DFT results

Formula	Case	Method	Remark	Cu–S bond length at 6-coordinated Cu [angstrom]	Ga–S bond length at 6-coordinated Ga [angstrom]
a CuInP2S6-type monolayer of CuGaP2S6	uniform polarization reversal at fixed lattice, at the transition state	r2SCAN+rVV10	not checked against measurements	2.57	2.51